We ran r²SCAN+U on Li8MnO6 (space group R-3) and found that its magnetic moment on the manganese atom is 2.70 Bohr magnetons.
We ran r²SCAN on Gd2Re2Si2B (space group C2/m) and found that its magnetic moment on the gadolinium atom is 7.02 Bohr magnetons and its magnetic moment on the rhenium atom is -0.04 Bohr magnetons.
When NbNiRuZn (space group F-43m) is calculated with r²SCAN, the magnetic moment on the niobium atom is 0.10 Bohr magnetons, the magnetic moment on the nickel atom is 0.45 Bohr magnetons and the magnetic moment on the ruthenium atom is 0.15 Bohr magnetons.
When PaTeI2 (space group Cm) is calculated with r²SCAN+rVV10, the magnetic moment on the protactinium atom is 0.92 Bohr magnetons and the magnetic moment on the tellurium atom is -0.07 Bohr magnetons.
When Li2MgNiF6 (space group R3) is calculated with r²SCAN+U, the magnetic moment on the nickel atom is 1.76 Bohr magnetons.
When Fe14CoZn (space group Cmmm) is calculated with r²SCAN, the magnetic moment on the cobalt atom is 1.93 Bohr magnetons and the magnetic moment on the zinc atom is -0.09 Bohr magnetons.
We ran r²SCAN+U+rVV10 on Cs5CrCl8 (space group Cmmm) and found that its magnetic moment on the chromium atom is 2.76 Bohr magnetons.
When TiV2Cr (space group P4/mmm) is calculated with r²SCAN, the magnetic moment on the titanium atom is 0.15 Bohr magnetons, the magnetic moment on the vanadium atom is 1.36 Bohr magnetons and the magnetic moment on the chromium atom is -1.71 Bohr magnetons.
We ran r²SCAN on NiPt3 (space group I4/mmm) and found that its magnetic moment on the nickel atom is 1.00 Bohr magnetons.
We ran r²SCAN+U on TlNi(BO3)2 (space group R-3) and found that its magnetic moment on the nickel atom is 1.13 Bohr magnetons.
We ran r²SCAN on γ-brass Co2Zn11 and found that its magnetic moment on the cobalt atom is 0.87 Bohr magnetons.
When CrFePt2 (space group I-4m2) is calculated with r²SCAN, the magnetic moment on the chromium atom is -3.14 Bohr magnetons and the magnetic moment on the iron atom is 3.32 Bohr magnetons.
When SrHfCu4Al2 (space group P-6m2) is calculated with r²SCAN, the magnetic moment on the strontium atom is 0.05 Bohr magnetons and the magnetic moment on the hafnium atom is 0.03 Bohr magnetons.
When LaMoO4 (space group I4_1/a) is calculated with r²SCAN+U, the magnetic moment on the molybdenum atom is 0.46 Bohr magnetons.
Experiment gives MnF3 (monoclinic, C2/c) an ordered moment of 4 μB (for Mn, neutron diffraction). We ran r²SCAN+U on MnF3 (space group Pbam) and found that its magnetic moment on the manganese atom is 3.31 Bohr magnetons.
We ran r²SCAN+rVV10 on Rb3NpPu2S6 (space group C2/m) and found that its magnetic moment on the neptunium atom is 3.62 Bohr magnetons and its magnetic moment on the plutonium atom is 4.77 Bohr magnetons.